Simulation summary

Within r2SCAN, the monoclinic Gd₂GeO₅ (101̄) surface (P2₁/c, no. 14) (O termination above O and O) is found to have an outer atoms move out from slab middle (O) of -0.07 Å.

the tetragonal PrAuSb₂ (100) surface (P4/nmm, no. 129) (PrAuSb₂ termination above PrAuSb₂) was studied in r2SCAN+rVV10, where its outer atoms move out from slab middle (Pr) equals -0.24 Å and its outer atoms move out from slab middle (Au) equals -0.29 Å.

Within r2SCAN, the (001) surface of Y2Sc3Rh2 (C2/m) (ending in Sc over Rh) is found to have an outer atoms move out from slab middle (Sc) of -0.21 Å.

the cubic VIrGe (100) surface (F4̄3m, no. 216) (a half-occupied layer of Ir termination above VGe) was studied in r2SCAN, where its outer atoms move out from slab middle (Ir) equals -0.30 Å.

Within r2SCAN+U, the rhombohedral SrNiF₆ (011̄2) surface (R3̄m, no. 166) (F termination above 2 F) is found to have an outer atoms move out from slab middle (F) of -0.01 Å.

The (110) surface of Zn2SiO5 (Imm2) (ending in half a plane of O over ZnO) was studied in r2SCAN, where its outer atoms move out from slab middle (O) equals -0.08 Å.

Within r2SCAN, the (10-11) surface of Ag6VF12 (R-3) (ending in AgF2 over Ag) is found to have an outer atoms move out from slab middle (F) of -0.15 Å and an outer atoms move out from slab middle (Ag) of -0.16 Å.

the tetragonal Ti₄VRh₃ (001) surface (I4/mmm, no. 139) (a half-occupied layer of Rh termination above 2 Ti) was studied in r2SCAN, where its outer atoms move out from slab middle (Rh) equals -0.29 Å.

the Ruddlesden-Popper Sr₃Fe₂O₆ (101) surface (FeO termination above O) was studied in r2SCAN+U, where its outer atoms move out from slab middle (Fe) equals -0.14 Å and its outer atoms move out from slab middle (O) equals 0.09 Å.

the cubic Au₂S (100) surface (Pn3̄m, no. 224) (a half-occupied layer of Au termination above S) was studied in r2SCAN, where its outer atoms move out from slab middle (Au) equals -1.71 Å.

the tetragonal CaAuGa₆ (001) surface (P4/mmm, no. 123) (a half-occupied layer of Au termination above 2 Ga) was studied in r2SCAN, where its outer atoms move out from slab middle (Au) equals -0.62 Å.

the orthorhombic CsCuUSe₃ (010) surface (Cmcm, no. 63) (Cs termination above 2 Se) was studied in r2SCAN+rVV10, where its outer atoms move out from slab middle (Cs) equals -0.35 Å.

Within r2SCAN, the monoclinic Ca₃Ag₂In₄ (201̄) surface (C2/m, no. 12) (a half-occupied layer of Ca termination above Ag) is found to have an outer atoms move out from slab middle (Ca) of -0.12 Å.

the orthorhombic Sr₃In₂Ge (021) surface (Cmcm, no. 63) (In termination above Sr and In) was studied in r2SCAN, where its outer atoms move out from slab middle (In) equals -0.04 Å.

Within r2SCAN, the monoclinic AgGeNbO₅ (110) surface (C2/c, no. 15) (O termination above AgGeO) is found to have an outer atoms move out from slab middle (O) of -0.14 Å.

Within r2SCAN, the (10-1) surface of Na2Pr4O2Cl9 (P21/m) (ending in 2 Cl over Cl) is found to have an outer atoms move out from slab middle (Cl) of -0.14 Å.

the monoclinic HfNb₈ (310) surface (C2/m, no. 12) (HfNb₈ termination above HfNb₈) was studied in r2SCAN, where its outer atoms move out from slab middle (Nb) equals -0.12 Å and its outer atoms move out from slab middle (Hf) equals 0.00 Å.

the hexagonal MnNiP (101̄0) surface (P6̄2m, no. 189) (Mn termination above P) was studied in r2SCAN, where its outer atoms move out from slab middle (Mn) equals 0.01 Å.

Within r2SCAN, the monoclinic Ba₂Bi₂O₅ (101̄) surface (P2₁/c, no. 14) (BaO termination above Bi) is found to have an outer atoms move out from slab middle (Ba) of -0.17 Å and an outer atoms move out from slab middle (O) of -0.30 Å.

Within r2SCAN+rVV10, the monoclinic HgSn₃SbP (100) surface (P2₁/m, no. 11) (Hg termination above Sn and SnSb) is found to have an outer atoms move out from slab middle (Hg) of -0.11 Å.

Within r2SCAN, the orthorhombic Ho₃GaS₆ (010) surface (Cmc2₁, no. 36) (2 S termination above S) is found to have an outer atoms move out from slab middle (S) of 0.23 Å.

Within r2SCAN, the monoclinic Nb₂NiP (001) surface (P2₁/m, no. 11) (Nb termination above P) is found to have an outer atoms move out from slab middle (Nb) of -0.38 Å.

Within r2SCAN+rVV10, the monoclinic Ba₂VS₄ (101̄) surface (P2₁/m, no. 11) (Ba termination above S) is found to have an outer atoms move out from slab middle (Ba) of -0.12 Å.

the monoclinic AsSe₂ (110) surface (C2/m, no. 12) (As termination above Se) was studied in r2SCAN+rVV10, where its outer atoms move out from slab middle (As) equals -0.16 Å.

the chalcopyrite ZnGeP₂ (001) surface (I4̄2d, no. 122) (a half-occupied layer of P termination above ZnGe) was studied in r2SCAN, where its outer atoms move out from slab middle (P) equals 0.06 Å.

the monoclinic CoIr₃ (001) surface (C2/m, no. 12) (a half-occupied layer of Co termination above Ir) was studied in r2SCAN, where its outer atoms move out from slab middle (Co) equals -0.19 Å.

the orthorhombic LaPd (001) surface (Cmcm, no. 63) (LaPd termination above LaPd) was studied in r2SCAN, where its outer atoms move out from slab middle (La) equals -0.06 Å and its outer atoms move out from slab middle (Pd) equals -0.21 Å.

the trigonal Mg₂Pd₃Sn (101̄0) surface (P3̄m1, no. 164) (a half-occupied layer of PdSn termination above MgPd) was studied in r2SCAN, where its outer atoms move out from slab middle (Pd) equals -0.31 Å and its outer atoms move out from slab middle (Sn) equals -0.04 Å.

the CsCl-type TmTl (110) surface (TmTl termination above TmTl) was studied in r2SCAN, where its outer atoms move out from slab middle (Tm) equals -0.01 Å and its outer atoms move out from slab middle (Tl) equals 0.19 Å.

Within r2SCAN, the tetragonal Ag₅(PO₄)Se (001) surface (P4/nmm, no. 129) (Se termination above 4 Ag) is found to have an outer atoms move out from slab middle (Se) of -0.01 Å.

the monoclinic Cs₆GaSb₃ (101̄) surface (P2₁/m, no. 11) (Cs termination above 2 Cs, Sb, Cs and 2 Sb) was studied in r2SCAN+rVV10, where its outer atoms move out from slab middle (Cs) equals -0.22 Å.

Within r2SCAN+rVV10, the tetragonal CsAgO (110) surface (I4/mmm, no. 139) (2 Cs termination above AgO₂) is found to have an outer atoms move out from slab middle (Cs) of 0.16 Å.